PBEsol predicts that a neutral K-on-Rb antisite in monoclinic Tl2KRbCl4 [#10] (32-atom cell, chemical potentials of the pure elements) has a defect formation energy of -0.03 eV.
r2SCAN+D3(BJ) gives neutral v_Hf in HfSn2S3Se3 [R3, #146] (36-atom cell) a net spin moment of the cell of 4 μB and a largest spin moment on one atom of 0.590 μB.
PBEsol predicts that neutral Ru_Ir in La2RuIrP2O2 [P-4m2, #115] (32-atom cell) has a density of states within about 0.4 eV of the Fermi level of 0.155 states/eV per atom.
r2SCAN gives a (110)-oriented Mg5Ag4Cu surface [P4/mmm, #123] (9.1 Å film) a surface energy of 0.98 J/m².
r2SCAN gives a (11-20)-oriented BaRhPd2Ga4 surface [R-3m, #166] (4.2 Å film) a work function of 3.74 eV.
r2SCAN+D3(BJ) gives a nanosheet of CaSb2F12 [C2, #5] (2 layers) a cleavage energy of 0.19 J/m².
PBEsol gives Hf4C2AsS [P-6m2, #187] a density of states within about 0.2 eV of the Fermi level of 0.330 states/eV per atom, a shear modulus (Hill average) of 123.2 GPa, a Young's modulus (Hill average) of 302.4 GPa, an elastic constant C11 of 311.3 GPa, an elastic constant C12 of 98.80 GPa and an elastic constant C13 of 128.8 GPa.
rev-vdW-DF2 gives a nanosheet of AlB3N2P2 [Cm, #8] (1 layer) (remark: doubtful) an ionization potential of 5.56 eV.